| Formula | System | Theory | Remark | Result |
|---|---|---|---|---|
| amorphous In-Ga-Zn-O (In:Ga:Zn = 2:1:1) | O atom (bonded to 2 In and 1 Ga; 3.97 Å from the defect) at an O vacancy holding two H (charge 0; as two H on metals; the missing O was bonded to 3 In; nearest metals In at 1.9 Å, In at 2.1 Å, In at 2.3 Å, In at 3.1 Å and Ga at 3.4 Å) | DFT (r2SCAN) | such values missed their lab check; a learned potential made the glass; the sign means little, as η is near 1 | ¹⁷O quadrupole coupling constant (C_Q) 3.79 MHz; EFG asymmetry parameter η 0.90 |
| a Ga vacancy with added 3 H near the interface of Al2SiO5 on GaN(0001) | 3.5 Å into the GaN from interface 1, the Ga face, (0001), of GaN against Al2SiO5 | DFT (r2SCAN) | one site in one model; a metastable level in HSE06; the same calculation in HSE06 missed its lab check | energy of the +1/0 transition level relative to the valence-band edge of GaN 0.01 eV |
| Ge(100)-(2×1), with one H on each dimer atom | Xe atom (no bond to the surface) of reacted XeF2 (split into Xe (with no bond to the surface) and 2 × F (on Ge)), coverage 0.78 per nm² | r2SCAN on r2SCAN+rVV10 geometries | other products may be lower | Xe Bader charge (ground state) 0.01 e; Bader charge of Xe with the core hole (hole charge included) 0.95 e; adsorbate Bader electron gain in the core-hole state (overstates charge transfer) 0.07 |
| GaAs(110) surface without adsorbates | reaction Ti(NMe2)4 → Ti(NMe2)3* + NMe2* (dissociative adsorption), in-plane supercell area 1.35 nm² | r2SCAN+rVV10 | this method missed its lab check on barriers; a higher saddle may lie on the way; the saddle covers only a later part of the step; the saddle may be that of another motion | energy barrier measured from the adsorbed state 0.71 eV; apparent activation energy (TS relative to the separated reactants) -0.89 eV; maximum uphill energy along the reaction pathway, from any state to any later one 0.71 eV |
| a-InZnO (In:Zn = 1:2) | O atom (bonded to 2 In and 2 Zn; 3.02 Å from the defect) at an O vacancy (charge 0; the missing O was bonded to 2 In and 2 Zn; nearest metals In at 1.7 Å, Zn at 2.1 Å, Zn at 2.4 Å, In at 2.6 Å and Zn at 3.2 Å) | HSE06 on r2SCAN geometries | such values missed their lab check; a learned potential made the glass; it may ionize in a larger cell; the sign means little, as η is near 1 | ¹⁷O quadrupole coupling constant (C_Q) -2.45 MHz |
| adsorbed NO on Si(110):H with every surface Si site bearing one H | coverage 0.80 per nm², reacted: its N on 2 Si, inserted into a surface bond, and in the surface 1 Si-Si bond opened | r2SCAN+rVV10 | not checked against measurements; other products may be lower | reactive adsorption energy relative to the gas-phase molecule (negative = exothermic) -0.81 eV |
| an extra O atom in amorphous Ni50Ta50 | in one cell, at the most stable site, with nearby atoms Ta 2.05, Ta 2.06, Ta 2.06, Ta 2.07 Å away, without zero-point energy | DFT (r2SCAN) | not checked against measurements; a learned potential made the glass | solution energy E_sol at the lowest-energy site (per atom, referenced to triplet O2 gas) -3.90 eV |
| RuCp2 adsorbed on Ru(10-15) precovered with 8.9 CO per nm² | slab cell with a surface area of 1.69 nm² | rev-vdW-DF2 | an adsorbate's ring lies on the surface, and has nearly left its metal | shortest Ru(adsorbate)–Ru(surface) bond length 2.52 Å; smallest bond length between C of the adsorbate and Ru of the surface 2.17 Å; maximum Ru–C bond distance in the adsorbate 2.30 Å; Ru-H bond length of the adsorbed species 2.00 Å; length of the longest C-C bond within the adsorbed species 1.48 Å |
| a-GeSe2 | reaction Ge-Se + HF → Ge-F + H-Se of one molecule with one Ge-Se bond, for one 2.56 Å Ge–Se bond chosen for its low-energy transition state, attacked Ge coordinated by 2 Se, leaving Se by 2 Ge, Ge–Se–Ge angle 111° | transition-state theory on r2SCAN+rVV10 | not checked against measurements; a learned potential made the glass; other bonds change too; no tunnelling or back reaction | log₁₀ A (pre-exponential factor A in s⁻¹, with zero-point correction, 900 °C) 12.5 |
| amorphous In-Ga-Zn-O (In:Ga:Zn = 3:1:1) | O atom (bonded to 2 In and 2 Ga at 1.85 to 2.45 Å), quenched structure 5, no defects | DFT (r2SCAN) | such values missed their lab check; a learned potential made the glass; the sign means little, as η is near 1 | ¹⁷O quadrupole coupling constant (C_Q) -2.92 MHz; EFG asymmetry parameter η 0.96 |
| freestanding (001)-oriented monoclinic ZrO2 (P21/c) thin film with a thickness of 6 cation layers | 2×1 lateral cell (54 Å²), no adsorbates, 1 substitutional Y at Zr sites and 1 H_i, dopants in the subsurface cation layer | r2SCAN+rVV10 | not checked against measurements | mean doping-induced bond-vector change in cation layer 1 from the dopant-side face 0.17 Å; mean doping-induced bond-vector change in cation layer 2 from the dopant-side face 0.16 Å; mean doping-induced bond-vector change in cation layer 3 from the dopant-side face 0.09 Å; mean doping-induced bond-vector change in cation layer 4 from the dopant-side face 0.03 Å; mean doping-induced bond-vector change in cation layer 5 from the dopant-side face 0.02 Å; mean doping-induced bond-vector change in cation layer 6 from the dopant-side face 0.01 Å |
| near-interfacial V_O (F added) in Si4O5N2/Si(001) | 1.5 angstroms inside the Si4O5N2 (amorphous) from interface 1 | DFT (r2SCAN) | one site in one model; the passivant doesn't stay bonded at the defect; not checked against measurements | binding energy of F relative to an interstitial F 4.7 Å into the amorphous Si4O5N2, E_F at the conduction-band minimum of Si (positive = bound) 0.32 eV |